Calculated properties

| Formula | Space group | Functional | Energy above hull [meV/atom] | Cohesive energy [eV/atom] | Density [g/cm³] | Formation energy with spin-orbit coupling [eV/atom] |
|---|---|---|---|---|---|---|
| Ba3CuPaS6 (barium copper protactinium sulfide) | Cc | r2SCAN+rVV10 | 7 | 5.29 | 4.94 | -2.007 |